Simulation summary

* orthorhombic Ru3Al5 (#38): MACE-MPA-0 (machine-learned potential) Hill-averaged shear modulus GH 71.31 GPa, Hill-averaged Young's modulus 185.2 GPa, Poisson's ratio (Hill) 0.298, polycrystalline longitudinal sound velocity 6.269 km s⁻¹, transverse elastic wave velocity in the polycrystal 3.361 km s⁻¹, Debye temperature from elastic constants 459.2 K
* orthorhombic CSi11 (#25): PET-OMAD-S (machine-learned potential) Hill-averaged shear modulus GH 56.59 GPa, Hill-averaged Young's modulus 142.2 GPa, Poisson's ratio (Hill) 0.257, HV (empirical estimate) 8.545 GPa, polycrystalline longitudinal sound velocity 8.385 km s⁻¹, transverse elastic wave velocity in the polycrystal 4.798 km s⁻¹
* tetragonal K2CdCl2Br2 (#139): PET-OMat-S+D3(BJ) (machine-learned potential) Hill-averaged shear modulus GH 6.71 GPa, Hill-averaged Young's modulus 18.25 GPa, C11 42.63 GPa, C12 9.59 GPa, C13 13.35 GPa, C33 36.07 GPa
* tetragonal AuInAt4 (#82): PET-MAD-S 1.6 (machine-learned potential) Hill-averaged shear modulus GH 3.92 GPa, Hill-averaged Young's modulus 10.41 GPa, C11 13.16 GPa, C12 6.02 GPa, C13 10.19 GPa, C33 15.21 GPa
* tetragonal CaSrSb (#139): DFT (PBEsol) Hill-averaged shear modulus GH 23.18 GPa, Hill-averaged Young's modulus 55.90 GPa, C11 55.73 GPa, C12 9.58 GPa, C13 17.84 GPa, C33 95.07 GPa
* trigonal HgZn3S2Te2 (#156): SevenNet-l3i5 (machine-learned potential) Hill-averaged shear modulus GH 13.68 GPa, Hill-averaged Young's modulus 37.33 GPa, C11 59.68 GPa, C12 36.80 GPa, C13 34.14 GPa, C33 89.08 GPa
* monoclinic BaCuScSe3 (#11): PET-MAD-S 1.6 (machine-learned potential) Hill-averaged shear modulus GH 28.78 GPa, Hill-averaged Young's modulus 72.00 GPa, Poisson's ratio (Hill) 0.251, polycrystalline longitudinal sound velocity 4.040 km s⁻¹, transverse elastic wave velocity in the polycrystal 2.330 km s⁻¹, Debye temperature from elastic constants 262.7 K
* tetragonal HfIn2Sn (#119): PET-OMat-S (machine-learned potential) Hill-averaged shear modulus GH 22.76 GPa, Hill-averaged Young's modulus 61.88 GPa, C11 103.4 GPa, C12 63.14 GPa, C13 56.27 GPa, C33 103.1 GPa
* BaPdH2 (R-3m): PET-OMat-S (machine-learned potential) Hill-averaged shear modulus GH 9.01 GPa, Hill-averaged Young's modulus 24.43 GPa, C11 51.86 GPa, C12 26.62 GPa, C13 18.37 GPa, C33 33.29 GPa
* NbRu5Si4 (P4/mmm): PET-OMat-S (machine-learned potential) Hill-averaged shear modulus GH 87.38 GPa, Hill-averaged Young's modulus 233.4 GPa, C11 434.1 GPa, C12 120.0 GPa, C13 166.7 GPa, C33 353.3 GPa
* ZrTiAgIn (P4mm): MACE-MPA-0 (machine-learned potential) Hill-averaged shear modulus GH 36.89 GPa, Hill-averaged Young's modulus 97.60 GPa, C11 129.0 GPa, C12 63.07 GPa, C13 81.09 GPa, C33 118.8 GPa
* trigonal Au2In2Sb (#164): PET-OMAD-S (machine-learned potential) Hill-averaged shear modulus GH 8.14 GPa, Hill-averaged Young's modulus 23.55 GPa, C11 83.13 GPa, C12 71.67 GPa, C13 63.69 GPa, C33 86.52 GPa
* Pd2AuZn3 (P4/mmm): PET-OMAD-S (machine-learned potential) Hill-averaged shear modulus GH 41.47 GPa, Hill-averaged Young's modulus 113.6 GPa, C11 190.5 GPa, C12 116.6 GPa, C13 134.6 GPa, C33 159.5 GPa
* monoclinic CaAgO2 (#12): DFT (PBEsol) Hill-averaged shear modulus GH 45.33 GPa, Hill-averaged Young's modulus 118.8 GPa, Poisson's ratio (Hill) 0.310, polycrystalline longitudinal sound velocity 5.381 km s⁻¹, transverse elastic wave velocity in the polycrystal 2.823 km s⁻¹, Debye temperature from elastic constants 398.4 K
* hexagonal YScCS (#187): HISS Hill-averaged shear modulus GH 87.91 GPa, Hill-averaged Young's modulus 214.3 GPa, C11 244.4 GPa, C12 76.57 GPa, C13 56.51 GPa, C33 277.1 GPa
* monoclinic MgTa2O6 (#12): DFT (r2SCAN) Hill-averaged shear modulus GH 53.05 GPa, Hill-averaged Young's modulus 139.1 GPa, Poisson's ratio (Hill) 0.311, polycrystalline longitudinal sound velocity 5.186 km s⁻¹, transverse elastic wave velocity in the polycrystal 2.715 km s⁻¹
* BeSiP2 (I-42d): DFT (PBEsol) Hill-averaged shear modulus GH 70.45 GPa, Hill-averaged Young's modulus 170.5 GPa, C11 166.9 GPa, C12 61.73 GPa, C13 63.50 GPa, C33 170.9 GPa
* monoclinic Cs3Rb3Au4I2 (#12): DFT (PBEsol) Hill-averaged shear modulus GH 4.61 GPa, Hill-averaged Young's modulus 12.03 GPa, frequency of the highest optical mode at Γ in the computed cell 96.69 cm^-1, energy of mixing ΔE_mix (reference states: Cs3Au2I and Rb3Au2I, both in space group Immm) 1.829 meV per atom, Poisson's ratio (Hill) 0.305, polycrystalline longitudinal sound velocity 1.797 km s⁻¹
* tetragonal Ti3AuRh2 (#123): PET-OMat-S (machine-learned potential) Hill-averaged shear modulus GH 50.90 GPa, Hill-averaged Young's modulus 138.0 GPa, C11 218.9 GPa, C12 113.5 GPa, C13 136.4 GPa, C33 220.8 GPa
* trigonal LaHfSbO6 (#149): SevenNet-0+D3(BJ) (machine-learned potential) Hill-averaged shear modulus GH 52.67 GPa, Hill-averaged Young's modulus 139.4 GPa, C11 241.9 GPa, C12 124.1 GPa, C13 92.41 GPa, C33 142.6 GPa
* monoclinic Pt2Cl5F3 (#8): DFT (r2SCAN) Hill-averaged shear modulus GH 18.83 GPa, Hill-averaged Young's modulus 48.26 GPa, Poisson's ratio (Hill) 0.281, polycrystalline longitudinal sound velocity 3.407 km s⁻¹, transverse elastic wave velocity in the polycrystal 1.880 km s⁻¹
* orthorhombic Mg3Hf2ZrIr3Al3 (#44): PET-OMAD-S (machine-learned potential) Hill-averaged shear modulus GH 49.54 GPa, Hill-averaged Young's modulus 133.3 GPa, frequency of the highest optical mode at Γ in the computed cell 358.1 cm^-1, energy of mixing ΔE_mix (reference states: MgZrIrAl and MgHfIrAl, both in space group F-43m) -0.933 meV per atom, Poisson's ratio (Hill) 0.345, polycrystalline longitudinal sound velocity 4.578 km s⁻¹
* In5GaAs2Sb4 (P3m1): DFT (PBEsol) Hill-averaged shear modulus GH 22.33 GPa, Hill-averaged Young's modulus 57.73 GPa, C11 79.79 GPa, C12 30.49 GPa, C13 26.80 GPa, C33 90.54 GPa
* hexagonal RbCuSe (#187): DFT (PBEsol) Hill-averaged shear modulus GH 23.15 GPa, Hill-averaged Young's modulus 57.94 GPa, C11 96.31 GPa, C12 38.09 GPa, C13 12.98 GPa, C33 53.59 GPa